Simulation summary

rev-vdW-DF2 on r2SCAN+rVV10 geometries gives the reaction S-S + CH3OH → S-OCH3 + H-S of one molecule with one S-S bond in glassy GeS2 (typical single bond, r = 2.05 Å, attacked S (1 S, 1 Ge), leaving S (1 S, 1 Ge, 101° to the bond)) (remark: barely checked against measurements; a learned potential made the glass; probably about 0.2 eV too low, to judge by coupled cluster on molecules; the highest of 2 saddles) a reaction barrier measured from the free molecule and the empty glass of 2.20 eV and an activation energy E_a from the lowest-energy pre-reaction state at the bond of 2.41 eV. rev-vdW-DF2//r2SCAN+rVV10 gives the reaction AsH* → As* + H* (decomposition of an adsorbed fragment; the group's H moves to a surface Si atom that is two bonds from its site) bridging the two atoms of one dimer (Si and Si) on otherwise clean Si0.5Ge0.5(001)-(2×1) strained to the Si lattice constant (−2.0%) (2.36 nm² simulation cell) (remark: r2SCAN+rVV10 missed its lab check on barriers; one random arrangement of the alloy) an E_act of 0.53 eV and a reverse activation energy of 0.60 eV. r2SCAN ΔSCF gives a Zn atom (with a share of the trapped electrons; neighbours O at 1.86, 2.00 and 2.21 Å; nearest metal In at 2.60 Å; 1.64 Å from the defect) at an O vacancy with one H 3.7 Å away (charge -1; as H on metal; the missing O was bonded to 1 In, 1 Ga and 2 Zn; the metals nearest to the vacant site are Zn at 1.6 Å, In at 2.0 Å, In at 2.2 Å, Zn at 2.3 Å and Ga at 3.0 Å) in amorphous indium gallium zinc oxide with an atomic ratio of In:Ga:Zn = 4:2:3 (remark: not checked against measurements; a learned potential made the glass; it may ionize in a larger cell; metals trap two of the electrons, and in HSE06 such forms are almost never as stable as charge +1; without the cell's charged background, about 0.2 eV higher per unit of positive charge) a Zn 2p core-level shift (CLS) from the mean Zn binding energy in the pristine film of 0.18 eV. BEEF-vdW on rescaled rev-vdW-DF2 geometries gives a subsurface N interstitial at the Ru(10-15) stepped surface (weakest-bound N at 9.9 atoms/nm² (10/cell), most stable site at 2.15–4.3 Å depth, others still adsorbed) (remark: the same calculation in rev-vdW-DF2 missed its lab check on pure metals; reference state: metastable, as a structure with two adatoms bonded lies lower) an energy relative to adsorbed N of 1.05 eV. r²SCAN predicts that palladium at the [1-10] tilt Σ11 (113) symmetric coincidence-site-lattice grain boundary in FCC Rh (solute at the most compressed Rh site of the GB, 1 atom per 0.84 nm²) (remark: this method missed its lab check) has an E_seg vs. substitutional solute in bulk Rh (E_seg < 0: segregation favored) of 0.00 eV. r2SCAN molecular dynamics gives the recoil ejection of HfCl4 from the surface of a-HfO2 with 6.7 OH per nm², modified by swapping OH for Cl at 6.7 per nm² (single trajectory, E_recoil = 11.8 eV, HfCl4 with its bridging ligands kicked collectively along the outward normal, 2 Hf–O + 4 Cl–Hf bonds to the surface, Hf depth 2.37 Å below the top atom, cell area 1.19 nm², 0 K) (remark: a learned potential made the glass) a magnetic moment summed over the atomic spheres of the HfCl4 at 305.03 fs of 0.00 μ_B. r2SCAN+rVV10//rev-vdW-DF2 predicts that the reaction SiH3CH3* → CH3* + SiH3* on Si-terminated tetragonal MoSi2(112) precovered with 6.5 CH3 per nm² (periodic surface cell of 1.24 square nanometres) (remark: the same calculation in rev-vdW-DF2 missed its lab check on clean surfaces' barriers; the surface itself rearranges; the layer rearranges into a lower form than its reference; the layer has a lower arrangement that the search missed; the barrier may be far too high, as the path may not begin at the reactant's lowest pose; counts from the reactant's rearranged layer; the top may be too high, as its layer is in a higher form than the reactant's; may include a further rebuilding of the surface) has a transition-state energy relative to the adsorbed reactant of 3.00 eV. rev-vdW-DF2 predicts that MoOCl4 adsorbed on Si-terminated Mo3Si(110) precovered with 14.8 H per nm² (1.35 nm² cell) (remark: the layer rearranges into a higher form than its reference, and a lower one may exist; it may split as it lands) has a longest Mo-Cl bond length in the adsorbate of 2.62 Å and a Mo–O bond length in the adsorbate of 2.16 Å. G0W0@ωB97X-D3(BJ)//ωB97X-D3(BJ) predicts that gaseous Mo(EtCp)(CO) (name: carbonyl(ethylcyclopentadienyl)molybdenum) (remark: not checked against measurements) has a negative of the energy of occupied level 13 relative to vacuum, counted from the highest, degenerate levels grouped of 13.9 eV, a negative of the energy of occupied level 14 relative to vacuum, counted from the highest, degenerate levels grouped of 14.6 eV, a negative of the energy of occupied level 15 relative to vacuum, counted from the highest, degenerate levels grouped of 15.4 eV, a negative of the energy of occupied level 16 relative to vacuum, counted from the highest, degenerate levels grouped of 16.8 eV, a negative of the energy of occupied level 17 relative to vacuum, counted from the highest, degenerate levels grouped of 17.0 eV and a negative of the energy of occupied level 18 relative to vacuum, counted from the highest, degenerate levels grouped of 17.8 eV. HSE06 ΔSCF on r2SCAN geometries predicts that a Ga atom (with a share of the trapped electrons; neighbours O at 1.91, 1.93 and 1.95 Å; nearest metal Zn at 2.52 Å; 2.56 Å from the defect) at interstitial H (charge -1; as a hydroxyl; nearest metals Zn at 2.4 Å, Ga at 2.6 Å, Zn at 2.6 Å, Ga at 2.7 Å and Zn at 2.8 Å) in amorphous indium gallium zinc oxide with an atomic ratio of In:Ga:Zn = 1:1:4 (remark: not checked against measurements; a learned potential made the glass; the structure isn't a minimum in HSE06; it may ionize in a larger cell; metals trap two of the electrons, and in HSE06 such forms are almost never as stable as charge +1; includes a lasting rearrangement of the glass; without the cell's charged background, about 0.2 eV higher per unit of positive charge) has a Ga 2p core-level shift (CLS) from the mean Ga binding energy in the pristine film of -0.83 eV. r2SCAN on HSE06 geometries predicts that Cr on Si's site in 3C-SiC (space group F-43m) (3C polytype, charge +1, spin 1/2, about D2d symmetry, nucleus: C with 4 Si at 1.88 to 1.90 Å, 4.74 Å from the atom with the most spin, mean of 4 alike) (remark: in a test radical the isotropic part was over 25% off the all-electron value) has a ¹³C isotropic hyperfine parameter a_iso of -1.51 MHz and a ¹³C anisotropic hyperfine parameter b (A∥ = a + 2b) of -0.59 MHz. LDA gives a (110) superlattice of perovskite BaTiO3 and BaZrO3 (1 and 1 cation planes in turn, stress-free, space group P4mm, pseudocubic axes a ≤ b) (remark: not checked against measurements) an average polar displacement of Ti along a of 0.000 Å, an average b-axis polar displacement of titanium atoms of 0.000 Å and a mean polar off-centring of titanium along the c axis of 0.202 Å. r2SCAN with a full core hole gives an O atom (neighbours Ga at 1.89 Å (which has 4 O), Ga at 1.90 Å (5 O), In at 2.33 Å (6 O), In at 2.48 Å (6 O)) in amorphous indium gallium zinc oxide with an atomic ratio of In:Ga:Zn = 2:1:2 (defect-free quenched configuration #7, spectral broadening 1 eV, measured ZnO peak used as the energy calibration standard) (remark: not checked against measurements; a learned potential made the glass) an O K-edge absorption cross section at the 1st of 2 peaks of 1.41 Mb and a σ_abs at O K-edge peak 2 of 2 of 0.88 Mb. r²SCAN gives Mg substituting for Al at the Σ11 (113)[1-10] symmetric tilt grain boundary in L12 Al3Sc (substituting for Al 2.6 Å from the boundary plane, one solute atom per 1.11 nm²) (remark: not checked against measurements) an impurity segregation energy with respect to a substitutional lattice site in bulk Al3Sc (negative if bound) of 0.00 eV. r²SCAN predicts that the complex formed by Te at the As position and C at the As position (TeAs–CAs) in aluminium arsenide (AlAs) (charge 0, Cs symmetry, local vibrational mode: the 13th highest of 13 found about its light atoms, mostly of atoms other than the defect's C, in a phonon gap) (remark: further local modes may be missing) has a squared amplitude of the normalised mass-weighted eigenvector on one Al atom at a distance of 2.00 Å from the defect C of 0.53, a squared amplitude of the normalised mass-weighted eigenvector on one Al atom at a distance of 2.03 Å from the defect C of 0.08, a fraction of the mode's kinetic energy on a nearby Te atom of 0.06 and a KE(defect C)/KE(mode) of 0.05. rev-vdW-DF2 predicts that an ordered monolayer of the thiol C4H10S (R-SH → RS* + H*, R = butyl, H* on a surface anion) on clean GaN(10-10) (4.06 × 10¹⁴ molecules/cm², 2 per cell) (remark: this kind of calculation missed its lab check; such tilts were far too large) has a mean chain tilt from the substrate normal of 50 degrees. DD-PBE0 on HSE06 geometries predicts that K on Al's site in wurtzite AlN (space group P63mc) (charge +1, spin 3/2, about C3v symmetry, nucleus: Al with 4 N at 1.86 to 1.91 Å, 1.91 Å from the atom with the most spin, mean of 3 alike) (remark: a state with opposed spins is lower; the ground state is unsure; the isotropic part lacks core polarization) has a ²⁷Al Fermi contact coupling A_iso of -7.54 MHz and a ²⁷Al dipolar hyperfine coupling b (A_∥ = a_iso + 2b) of 0.25 MHz. r2SCAN + T-matrix and Boltzmann transport gives Mo on Ga's site in β-Ga2O3 (space group C2/m) (tetrahedral Ga site, charge +1, 2 unpaired electrons, no free-carrier scattering, 1e20 defects/cm³, 300 K, relaxation-time approximation) (remark: this method missed its lab check on dopants that give free carriers; the defect's scattering is probably a little low; leaves out scattering by the defect's spin or reorientation) a cut-off frequency below which phonon modes account for 50% of the lattice heat conduction of 2.5 THz and a phonon mean free path ℓ at which the normalised accumulated κ is 50% of 31 nm. HSEsol predicts that Al on Mg's site next to Li on Mg's site in MgO (space group Fm-3m) (in its lowest form at each charge) (remark: not checked against measurements) has a (+/0) charge transition level above the VBM of 0.01 eV, a pressure derivative of the (+1/0) level position above the valence-band maximum of -7 meV/GPa and a pressure coefficient of the energy separation from the (+1/0) level up to the CBM of 71 meV/GPa. r2SCAN+rVV10//rev-vdW-DF2 predicts that the reaction Si3H8* → SiH3SiHSiH3* + H* on Ni-terminated δ-Ni2Si(100) (axes b < a < c) precovered with 2.9 PF3 per nm² (1.05 nm² cell) (remark: the same calculation in rev-vdW-DF2 missed its lab check on clean surfaces' barriers; the layer rearranges into a higher form than its reference, and a lower one may exist; an adsorbate has partly split) has a reverse barrier referenced to the products adsorbed separately of 0.61 eV. RPBE on rescaled r2SCAN geometries predicts that a freestanding 0.73-nm-thick (100)-oriented thin film of PtAl (space group P213) (6 atomic planes, top and bottom both Al/Pt-terminated, each 0.92 Å from the next Al/Pt layer inward as cut, ordered overlayer of 4.2 Cl adatoms per nm² on the upper surface) (remark: not checked against measurements) has an adsorption energy per Cl atom relative to ½ Cl2 (negative = bound, no ZPE) of -1.80 eV. HSE06 on r2SCAN geometries gives Cu on Zn's site at the threading mixed (a+c) dislocation in ZnO (space group P63mc) (Burgers vector 1/3⟨11-23⟩, line along [0001], glide plane (1-100), lowest core structure found, one defect per 10.4 Å of line) (remark: the same calculation in r2SCAN missed its lab check in Si; may not be converged with the cell's size) a binding energy to the dislocation in charge state 0 (positive = attractive) of 0.86 eV. r²SCAN predicts that the complex formed by the La vacancy and Ge at the La position (VLa–GeLa) in A-lanthanum sesquioxide (defect charge of -2) (remark: such values missed their lab check) has a mean initial-state O 1s binding energy shift of 2 atoms at 4.3 Å from the defect centre, relative to the pristine crystal of -0.54 eV, an O 1s XPS binding energy shift from the pristine host (initial-state approximation, one atom 4.6 Å away from the defect center) of -0.50 eV, an O 1s XPS binding energy shift from the pristine host (initial-state approximation, one atom 4.9 Å away from the defect center) of -0.14 eV and an O 1s XPS binding energy shift from the pristine host (initial-state approximation, one atom 5.2 Å away from the defect center) of -0.47 eV. DD-r2SCAN gives the complex formed by Sn at the Si position and F at the O position (SnSi–FO) in α-quartz silicon(IV) oxide (net spin moment: 1 μB for charge 0, 0 μB for charge -1, metastable defect configuration for charge 0) (remark: it has rearranged away from the named sites; such values missed their lab check) a vertical emission energy for recombination of a conduction band electron with the defect in charge state 0 of 2.87 eV, a vertical photoionisation energy for electron release from charge state -1 of 5.97 eV, a vertical optical emission energy, defect to valence band, charge -1 before capture of 4.61 eV and a vertical photoionisation energy for hole release from charge state 0 of 7.72 eV. r2SCAN ΔSCF on r2SCAN+rVV10 geometries gives an S atom (bonded to 2 C, and to Ti of the surface) of intact adsorbed thiophene on bare, unpassivated (101) surface of the anatase polymorph of TiO2 (adsorbed at a surface density of 0.86 × 10¹⁴ per cm²) (remark: not checked against measurements) a core-level S 2p3/2 binding-energy shift (relative to S bonded to 2 C in gaseous thiophene) of -0.36 eV, an initial-state part of the S 2p3/2 shift (relative to S bonded to 2 C in gaseous thiophene) of 0.93 eV and a final-state (screening) part of the S 2p3/2 shift (relative to S bonded to 2 C in gaseous thiophene) of -1.29 eV. ωB97X-D3(BJ) gives gaseous NiF(iPr-amd) (name: (N,N'-diisopropylacetamidinato)fluoronickel) a r(Ni-F) of 1.774 Å, a shortest Ni–N bond length (central atom to ligand) of 1.896 Å, a longest centre–ligand distance r_max(Ni–N) of 2.036 Å, a θ_min(F–Ni–N) of 122 degrees, a ∠(F–Ni–N)_max of 171 degrees and a θ_N-Ni-N of 67 degrees. r2SCAN ΔSCF on HSE06 geometries gives an O atom (bonded to 2 Al at 1.85 to 1.94 Å, 1 Hf at 2.29 Å and 1 Zr at 2.34 Å; 2.4 Å from the defect's centre; 0.3 Å into the amorphous Al2O3 from the interface) at an O vacancy (charge 0; at the interface) in a stack of interface model of orthorhombic Hf0.5Zr0.5O2(100) on a-Al2O3 (remark: atoms' shifts narrowly missed their lab check; one small model of the interface; the alloy is an ordered stand-in; includes this model's interface dipole) an oxygen 1s binding-energy shift relative to the mean line inside defect-free orthorhombic Hf0.5Zr0.5O2 of 0.28 eV. LAK with a full core hole on r2SCAN geometries predicts that an O atom (neighbours Zn at 1.97 Å (which has 4 O), In at 2.18 Å (5 O), In at 2.20 Å (6 O), In at 2.25 Å (6 O)) in amorphous indium gallium zinc oxide with an atomic ratio of In:Ga:Zn = 5:1:3 (defect-free quenched configuration #5, spectral broadening 1 eV, measured ZnO peak used as the energy calibration standard) (remark: such values missed their lab check; a learned potential made the glass) has an O K-edge absorption onset at a cross section of 0.25 Mb of 531.81 eV, a center of gravity of the O K-edge absorption from 528 to 548 eV of 538.17 eV, an O K-edge NEXAFS peak position (1st of 3) of 534.2 eV, an O K-edge absorption peak energy (2nd of 3 peaks) of 536.2 eV and an O K-edge XANES peak position (peak 3 of 3) of 538.1 eV. PBEsol gives B at the Σ5(001) twist GB in fcc Cu (solute coverage of 1.56 nm⁻²) (remark: the same calculation in r2SCAN missed its lab check) a minimum segregation energy over all sites, relative to the most stable bulk Cu site (negative if bound) of -1.63 eV. PBEsol ΔSCF on r2SCAN+rVV10 geometries gives a surface Zn atom (bonded to 4 O; 2.6 Å below the adsorbate-free surface's top heavy atom) beside the adsorbed product of the step O-H* + O-AlEt2* → (O)2AlEt* + C2H6 (earlier: AlEt3 monomer binds at O-H and loses Et as C2H6) on amorphous InGaZnO4 with 6.9 OH per nm² (coverage 0.86 per nm²) (remark: its lab check passed, but had no case like this; one small patch, and a learned potential made the glass; the surface is metastable, as it has a lower form; the product may have lower forms) a zinc 2p3/2 core-electron binding energy shift (ΔCEBE) from the same level in the substrate of 0.12 eV. PBE0-D3(BJ)//ωB97X-D3(BJ) gives an intermediate in the addition reaction VOCl3 + BCl3 → V(BCl2O)Cl4 in the gas phase (spin singlet, original and newly formed bonds coexisting) (remark: not checked against measurements) an enthalpy at 298 K with respect to the infinitely separated reactants of 47.3 kJ mol⁻¹. r²SCAN predicts that a native Ga interstitial (Ga_i) in gallium monophosphide (GaP) (M_tot = 0 μ_B at q = +1, M_tot = 1 μ_B at q = 0) (remark: one charge is never the lowest (negative U); other motions may carry the capture; one vibration describes it poorly; from an extrapolated curve; such barriers missed their lab check, and real ones can be far lower) has a Marcus barrier for valence-band hole capture by the 0 charge state of 0.31 eV.